Calculated properties

1. the gas-phase dissociative ionization e⁻ + InH(OH)2 → InH(OH) + OH⁺ + 2 e⁻: CCSD(T)//ωB97X-D3(BJ) (remark: not checked against measurements) thermochemical threshold energy at 0 K 16.74 eV
2. gas-phase DEA reaction Nb(O)H + e⁻ → NbO + H⁻: PBE0-D3(BJ)//ωB97X-D3(BJ) (remark: not checked against measurements) thermochemical threshold energy at 0 K 2.00 eV
3. gas-phase dissociative electron attachment e⁻ + W(iPr)F5 → WF5 + iPr⁻: PBE0-D3(BJ)//ωB97X-D3(BJ) (remark: not checked against measurements) thermochemical threshold energy at 0 K 2.22 eV
4. gas-phase ion-pair dissociation e⁻ + IrO2H2 → IrO2H⁺ + H⁻ + e⁻: CCSD(T)//ωB97X-D3(BJ) (remark: not checked against measurements; some of this molecule's thresholds have a large triples correction) thermochemical threshold energy at 0 K 11.80 eV